{"compound": "Ga6PSb5", "space_group": "Pmm2, orthorhombic", "method": "PBEsol", "lowest optical phonon at the zone centre (negative if imaginary) [cm⁻¹]": 43.38, "mean lattice thermal conductivity at 300 K [W/(m K)]": 14.10, "mean lattice thermal conductivity at 300 K with a single isotope of each element [W/(m K)]": 14.31}
{"compound": "Bi3SbSe2Te4", "space_group": "R3m", "system": "+0.75% uniaxial strain along [1-100]", "method": "r²SCAN+D3(BJ)", "lowest optical phonon at the zone centre (negative if imaginary) [cm⁻¹]": 15.98}
{"compound": "AgPt4Cd3", "space_group": "I4/mmm, tetragonal", "method": "PET-OMAD-S (machine-learned potential)", "lowest optical phonon at the zone centre (negative if imaginary) [cm⁻¹]": 73.04}
{"compound": "Y2CuAu", "space_group": "Fm-3m", "system": "on the lattice of Y2CuGa", "method": "HISS", "lowest optical phonon at the zone centre (negative if imaginary) [cm⁻¹]": 53.94}
{"compound": "PbCdSnS3", "space_group": "P3m1", "system": "+1.5% biaxial strain in the (0001) plane", "method": "SevenNet-0 (machine-learned potential)", "lowest optical phonon at the zone centre (negative if imaginary) [cm⁻¹]": -39.91}
{"compound": "CuSiBiS", "space_group": "R3m, rhombohedral", "method": "PBEsol", "lowest optical phonon at the zone centre (negative if imaginary) [cm⁻¹]": 43.94}
{"compound": "Ca2PtGaO6", "space_group": "R-3", "system": "at 4 GPa", "method": "PBEsol", "lowest optical phonon at the zone centre (negative if imaginary) [cm⁻¹]": 59.56}
{"compound": "CuLuO2", "space_group": "P63/mmc, hexagonal", "method": "PBEsol", "lowest optical phonon at the zone centre (negative if imaginary) [cm⁻¹]": 26.68, "mean electronic relative permittivity": 5.201, "mean linear thermal expansion coefficient at 300 K [10⁻⁶/K]": 0.438, "thermal expansion coefficient across the c axis at 300 K [10⁻⁶/K]": 1.859, "thermal expansion coefficient along the c axis at 300 K [10⁻⁶/K]": -2.404, "mean Grüneisen parameter at 300 K": 0.072}
{"compound": "ordered Sc2Se1.5S0.5Te", "space_group": "C2, monoclinic", "system": "(010) plane strained biaxially by -2%", "method": "r2SCAN", "lowest optical phonon at the zone centre (negative if imaginary) [cm⁻¹]": 26.82, "mean electronic relative permittivity": 9.619, "long-wavelength refractive index (mean over directions)": 3.102}
{"compound": "TiNH", "space_group": "F-43m", "system": "on the lattice of ZrNH", "method": "PBEsol", "lowest optical phonon at the zone centre (negative if imaginary) [cm⁻¹]": -336.2}
{"compound": "cubic zinc peroxide", "system": "(001) plane strained biaxially by +1%", "method": "PBEsol", "lowest optical phonon at the zone centre (negative if imaginary) [cm⁻¹]": 124.3}
{"compound": "ZrCdSeO6", "space_group": "P312, trigonal", "method": "MACE-MPA-0 (machine-learned potential)", "lowest optical phonon at the zone centre (negative if imaginary) [cm⁻¹]": 16.68}
{"compound": "YCO", "space_group": "C2/m, monoclinic", "method": "r2SCAN", "lowest optical phonon at the zone centre (negative if imaginary) [cm⁻¹]": 121.8}
{"compound": "Rh4W", "space_group": "I4/mmm, tetragonal", "method": "r2SCAN", "lowest optical phonon at the zone centre (negative if imaginary) [cm⁻¹]": 93.26}
{"compound": "CaCdAl8O14", "space_group": "C2", "system": "+0.75% uniaxial strain along [010]", "method": "PBEsol", "lowest optical phonon at the zone centre (negative if imaginary) [cm⁻¹]": 37.59, "mean electronic relative permittivity": 2.983, "long-wavelength refractive index (mean over directions)": 1.727}
{"compound": "NiCo2Ge2", "space_group": "R3m, rhombohedral", "system": "-1.6% [11-20] uniaxial strain", "method": "SevenNet-l3i5 (machine-learned potential)", "lowest optical phonon at the zone centre (negative if imaginary) [cm⁻¹]": 128.8}
{"compound": "BaZnAl3", "space_group": "I-4m2", "method": "PBEsol", "lowest optical phonon at the zone centre (negative if imaginary) [cm⁻¹]": 78.18, "resistivity from phonons at 300 K (in the basal plane) [μΩ cm]": 19.49, "resistivity from phonons at 300 K (along c) [μΩ cm]": 29.35, "electron-phonon coupling constant λ": 0.402, "electrons' mean free path at 300 K [nm]": 8.450}
{"compound": "Nb4Ta3", "space_group": "I4/mmm, tetragonal", "system": "(001) plane strained biaxially by -2.4%", "method": "HSE06", "lowest optical phonon at the zone centre (negative if imaginary) [cm⁻¹]": 29.42}
{"compound": "Pt2YCa", "space_group": "P4/mmm, tetragonal", "method": "PET-OMat-S (machine-learned potential)", "lowest optical phonon at the zone centre (negative if imaginary) [cm⁻¹]": 67.58}
{"compound": "Cu3PS4", "space_group": "P-43m", "system": "on the lattice of Cu3PSe4", "method": "PET-MAD-S 1.6 (machine-learned potential)", "lowest optical phonon at the zone centre (negative if imaginary) [cm⁻¹]": 56.79}
{"compound": "Pd3Al", "space_group": "Pm-3m", "system": "on the lattice of Pd3In", "method": "LDA", "lowest optical phonon at the zone centre (negative if imaginary) [cm⁻¹]": 101.5}
{"compound": "InHf4MgC2", "space_group": "P-6m2, hexagonal", "method": "SevenNet-0 (machine-learned potential)", "lowest optical phonon at the zone centre (negative if imaginary) [cm⁻¹]": 27.42}
{"compound": "SnY2CaO6", "space_group": "R3, rhombohedral", "system": "(10-10) plane strained biaxially by +1.5%", "method": "HSE06", "lowest optical phonon at the zone centre (negative if imaginary) [cm⁻¹]": 145.7}
{"compound": "ordered EuFe2As0.5P1.5", "space_group": "Amm2, orthorhombic", "method": "PBEsol", "lowest optical phonon at the zone centre (negative if imaginary) [cm⁻¹]": 106.7}